According to Meep, on r2SCAN with the gap of HSE06, tetragonal bismuth oxytelluride (Bi2O2Te) (space group I4/mmm) has a wire-grid extinction ratio at 248 nm of 30.6 dB and a wire-grid transmittance at 248 nm of 50 %.